Calculated properties

With rev-vdW-DF2, we obtain for CHNH/Al3Ti(110) (Al-terminated) an internal N-H bond length of the adsorbate of 1.03 angstrom. With detailed balance with unit sticking on r2SCAN+rVV10//rev-vdW-DF2, we obtain for N2 adsorbed on the Hf/N-terminated HfN(100) surface (remark: the same calculation in rev-vdW-DF2 missed its lab check on binding energies; the program warned about an electronic state) a log10 k_des(200 °C) in s⁻¹ of 7.1, a log10 k_des(300 °C) in s⁻¹ of 8.4 and a log10 k_des(400 °C) in s⁻¹ of 9.3. Calculations on thermal ALD of Ir on Ir(111) from IrCl3, then B2H6 (doses: 10 Pa for 2 s then 100 Pa for 10 s, with 5 s purges) with a mean-field microkinetic model on r2SCAN+rVV10//rev-vdW-DF2 (worse than guessing on published processes) (remark: this model missed its lab check; saturation is unsure, as dense layers rebuild the surface; self-limited growth, with solid B favoured) yield a net growth per cycle of iridium at a deposition temperature of 100 °C of 0.16 atoms/nm². With HISS, we obtain for a potassium-on-zinc substitution in zincite (ZnO) (μ_tot(q = 0) = 1 μB, μ_tot(q = -1) = 0 μB) (remark: such values missed their lab check) an emission linewidth at 0 K for electron capture by the 0 charge state of 0.47 eV. With HSE06 on r2SCAN geometries, we obtain for an O atom (bonded to 1 In and 2 Ga; 2.60 Å from the defect) at interstitial H (charge -1; as a hydroxyl; nearest metals In at 2.4 Å, Zn at 2.5 Å, Ga at 2.6 Å, Zn at 2.9 Å and In at 3.0 Å) in InGaZnO4 in the amorphous phase (remark: such values missed their lab check; a learned potential made the glass; the structure isn't a minimum in HSE06; it may ionize in a larger cell; metals trap two of the electrons, and in HSE06 such forms are almost never as stable as charge +1) a ¹⁷O quadrupolar coupling constant C_Q of 6.51 MHz. With transition-state theory on optB88-vdW//r2SCAN+rVV10, we obtain for H2O adsorbed on a full inhibitor layer of acetylacetone (enol) (bound by Hacac → C5H7O2* + ½ H2; 2.5 per nm²) on clean ruthenium (0001) surface (slab cell with a surface area of 1.57 nm²) (remark: r2SCAN+rVV10 missed its lab check on layers' densities and losses) a decadic logarithm of the molecular desorption rate constant in s⁻¹ at 150 °C of 12.5. With r2SCAN on r2SCAN+rVV10 geometries, we obtain for a surface O atom (bonded to 3 Hf, and to Hf of the adsorbate; 0.5 Å below the adsorbate-free surface's top heavy atom; one of 2 alike) beside the adsorbed product of the step Hf(NMe2)4 → Hf(NMe2)3* + NMe2* on bare monoclinic HfO2(-111) (coverage 0.76 per nm²) (remark: the product may have lower forms) a ground-state partial charge on O from Bader analysis of -1.37 e, a net Bader charge of the core-ionized oxygen atom, core-hole charge included of -0.83 e and a max–min spread in initial-state O 1s chemical shifts among like atoms of 0.12 eV. Calculations on (dimethylamino)dimethyl(octyl)silane adsorbed on clean molybdenum (110) surface (1.54 nm² periodic slab, gas held at 10 Pa) with transition-state theory on r2SCAN+rVV10 (remark: crowded by its periodic images) yield a log10 of the equilibrium fractional coverage of the molecular (non-dissociated) precursor state at 250 °C, ignoring its reactions of 0.0. Calculations on the reaction ZrH3* + F* + H2(g) → ZrH4* + HF(g) at a top Zr atom (originally bonded to 6 F) on (100)-oriented β-ZrF4 surface (A = 1.54 nm² per surface cell) with rev-vdW-DF2//r2SCAN+rVV10 (remark: not checked against measurements) yield a ligand-uptake reaction energy of 2.17 eV. With ωB97X-D3(BJ), we obtain for gaseous SiHClI⁻ (singlet, anion of: chloroiodosilyl radical) a harmonic vibrational wavenumber (mode 1 of 6, in increasing order) of 112 1/cm, a harmonic vibrational wavenumber (mode 2 of 6, in increasing order) of 285 1/cm, a harmonic vibrational wavenumber (mode 3 of 6, in increasing order) of 410 1/cm, a harmonic vibrational wavenumber (mode 4 of 6, in increasing order) of 694 1/cm, a harmonic vibrational wavenumber (mode 5 of 6, in increasing order) of 772 1/cm and a harmonic vibrational wavenumber (mode 6 of 6, in increasing order) of 2003 1/cm. Calculations on Si-H oxidation of Si(OH)F2-H by HO2⁻(aq) (3 extra explicit H2O, [etchant] = 1 M, multistep oxidation pathway) with r2SCAN-D4/SMD//B3LYP-D4 (remark: this method missed its lab check; the change with temperature is unreliable) yield a lg(k/s⁻¹) per bond from Eyring theory at 80 °C and c(etchant) = 1 mol/L of 3.2. Calculations on Zn (single atom) / free-standing 1L h-BN with one V_N (binding site reached from above the sheet) with r2SCAN+rVV10 (remark: this method missed its lab check) yield a Δz from the sheet mid-plane (positive upward) of 2.44 angstrom. With B3LYP-D4/C-PCM with 12 explicit outer waters, we obtain for [Ru(C2O4)(H2O)4]⁺ in aqueous solution (octahedral, doublet, ligand bound by 2 carboxyl O; ligand, in any protonation state: oxalate) an average Ru–O(carboxyl) bond length of 2.033 angstrom, a mean Ru–O(water) bond distance of 2.058 angstrom, a count of donated hydrogen bonds to outer-sphere water of 8 and a number of hydrogen bonds donated to the solute by outer-shell water molecules of 4. Calculations on an isolated neutral Al–Ti atom pair (lowest-lying state found, measured from the free-atom dissociation limit) with scalar-relativistic PBE0 (remark: not checked against measurements) yield an interaction potential at an internuclear distance of 1.6 Å of 5.631 eV, an interaction potential at an internuclear distance of 1.8 Å of 2.172 eV, an interaction potential at an internuclear distance of 2 Å of 0.017 eV and an interaction potential at an internuclear distance of 2.2 Å of -1.020 eV. With ωB97M-V/SMD//B3LYP-D4 with no outer waters, we obtain for the aqueous [Hf(C2H3O2)(OH)3(H2O)2] complex (distorted octahedral, singlet, ligand bound by 1 carboxyl O; ligand, in any protonation state: acetate) an IAO partial charge of Hf of 1.72 e, an intrinsic atomic orbital charge on the acetate ligand of -0.57 e, a mean IAO partial charge on the OH ligands of -0.48 e, an average net charge per water ligand from IAO population analysis of 0.14 e and a maximum hydrogen IAO charge of 0.438 e. With ωB97M-V//ωB97X-D3(BJ), we obtain for the gas-phase dissociation Nb(OMe)2 → Nb(OMe) + OCH3 (remark: not checked against measurements) a D_0 of 5.12 eV. With DFT-r2SCAN, we obtain for a Ga atom (with a share of the trapped electrons; neighbours O at 1.86, 1.89 and 1.90 Å; nearest metal In at 2.69 Å; 1.5 Å from the defect) at an O vacancy (charge 0; the missing O was bonded to 1 In, 1 Ga and 1 Zn; nearest metals Ga at 1.5 Å, In at 1.7 Å, Zn at 2.3 Å, In at 3.2 Å and Zn at 3.4 Å) in amorphous InGaZnO_x (In/Ga/Zn molar ratio 4/2/3) (remark: a learned potential made the glass) a change in s-orbital occupation in the atomic sphere relative to the same atom in the defect-free structure of 0.07. Calculations on polar orthorhombic (Pca21) ZrO2 with Cd on 3.12% of the cation sites and compensating vacancies on 1.56% of the O sites (stress-free, Zr31CdO63 SQS supercell, one configuration) with r2SCAN+rVV10 yield a volumetric mass density of 6.022 g cm⁻³ and an effective polar-mode frequency of 303 1/cm. With detailed balance with unit sticking on r2SCAN+rVV10//rev-vdW-DF2, we obtain for SiH2Cl2 adsorbed on Si-terminated ZrSi2(021) (axes c < a < b) (remark: the same calculation in rev-vdW-DF2 missed its lab check on binding energies) a log10 k_des(200 °C) in s⁻¹ of 11.8, a log10 k_des(300 °C) in s⁻¹ of 12.5 and a log10 k_des(400 °C) in s⁻¹ of 13.0. With PBE0-D3(BJ)//ωB97X-D3(BJ), we obtain for the gas-phase dissociation BEtCl → BCl + C2H5 (remark: not checked against measurements) a D_0 of 2.86 eV. Calculations on an antipolar Pbca ZrO2 (010) slab in vacuum (6 cation layers) (Miller indices referred to a 10.1 × 5.3 × 5.1 Å cell, NH substituted for O, 2 per 51 Å² surface cell on each side) with r2SCAN+rVV10 (remark: not checked against measurements; sensitive to the arrangement of H; the k-mesh can miss a band edge) yield an electron affinity from the bulk CBM, averaged over both surfaces of 3.09 eV. Calculations on the gas-phase dissociation AlMe2(NCO) → AlMe2 + NCO with CCSD(T)//ωB97X-D3(BJ) (remark: not checked against measurements) yield a D_0 of 5.50 eV. With optB88-vdW//rev-vdW-DF2, we obtain for the BHN(C(CH3)(NCH(CH3)2))(CH(CH3)2) adsorbate on the (0001) face of cobalt (remark: the same calculation in rev-vdW-DF2 missed its lab check) a ΔE_form (ref. BH3(g), NH3(g), CH4(g), H2(g)) of 3.38 eV. With DFT-r2SCAN, we obtain for an O atom (bonded to 4 In; 3.41 Å from the defect) at interstitial H (charge -1; as a hydroxyl; nearest metals In at 2.6 Å, In at 2.7 Å, In at 2.7 Å, In at 3.2 Å and In at 3.2 Å) in In2O3 in the amorphous phase (remark: such values missed their lab check; a learned potential made the glass; it may ionize in a larger cell; metals trap two of the electrons, and in HSE06 such forms are almost never as stable as charge +1; includes a lasting rearrangement of the glass; the sign means little, as η is near 1) a ¹⁷O quadrupolar coupling constant C_Q of 1.82 MHz and an asymmetry parameter of the nuclear quadrupole interaction of 0.99. With rev-vdW-DF2, we obtain for As in place of one Co atom 3.8 Å below the Si-terminated CoSi2(111) surface (remark: this method missed its lab check on pure metals; the thin clean slab is slightly more stable with its upper planes slid) an energy to replace one cobalt atom with arsenic, referred to gaseous AsH3 less 3/2 H2 and to ferromagnetic solid cobalt of 1.46 eV. With harmonic transition-state theory on rev-vdW-DF2, we obtain for the reaction TiCl4* + H* → TiCl3* + HCl* on Si/Ti-terminated C54-TiSi2(131) (axes a < b < c) (remark: this method missed its lab check on barriers; only an estimate, as no saddle converged; a reactant or product has no intact minimum) a base-10 logarithm of the per-site forward rate constant in s⁻¹ at 200 °C and unit coverages of 1.4, a base-10 logarithm of the per-site forward rate constant in s⁻¹ at 300 °C and unit coverages of 3.5 and a base-10 logarithm of the per-site forward rate constant in s⁻¹ at 400 °C and unit coverages of 5.0. Calculations on BaIn2 (#74) (r²SCAN geometry, a < b < c setting) with PBEsol + Boltzmann transport with a constant mean free path (remark: not checked against measurements) yield a relative resistivity change in a transverse magnetic field (orbital effect, averaged over three axes, B times mean free path of 100 T nm) of 3.5 %, a relative resistivity change in a transverse magnetic field (orbital effect, averaged over three axes, B times mean free path of 1000 T nm) of 120 %, an orbital contribution to the longitudinal magnetoresistance at Bλ = 100 T nm, averaged over x, y and z of 1.9 % and an orbital contribution to the longitudinal magnetoresistance at Bλ = 1000 T nm, averaged over x, y and z of 38 %. Calculations on the second intermediate in the aqueous cleavage of the Si-Si bond of SiH2(OH)-Si(GeH3)3 (a cluster model of SiGe) by HF (3 further explicit waters, etchant at 1 mol/L, associative path; at this point: with the bond broken and a new group on the center) with ωB97M-V/SMD//B3LYP-D4 yield a central Si atomic charge (IAO) of 1.43 e, an IAO charge on the leaving Si of -0.35 e and a WBI(Si–F, new bond) of 0.59. Calculations on the elementary step CCHCCHCO* + * → CHCCHC* + CO* on Rh(111) with rev-vdW-DF2 (remark: not checked against measurements) yield a reaction energy with each species adsorbed separately of -0.57 eV. With rev-vdW-DF2//r2SCAN+rVV10, we obtain for Si0.5Ge0.5(100)-(2×1) with one H per dimer atom, after substituting I for 4.9 H per nm² (A = 1.23 nm² per surface cell) (remark: one random arrangement of the alloy; r2SCAN+rVV10 missed its lab check on level shifts) a ΔE_vac vs. the unmodified surface (referenced to the potential deep in the slab) of 0.67 eV. With PBE0-D3(BJ)/SMD//B3LYP-D4 with 12 explicit outer waters, we obtain for the reaction [PO2(OH)2]⁻(aq) ⇌ [PO3(OH)]²⁻(aq) + H⁺(aq) (remark: the same calculation in ωB97M-V/SMD missed its lab check; the method's mean absolute error on like measurements is 2.2 log units) a −log₁₀ Ka (T = 25 °C) of 5.5. Calculations on gaseous Nb(N(CH3)2)4(SiH3) with ωB97X-D3(BJ) yield a dipole moment of 3.54 D.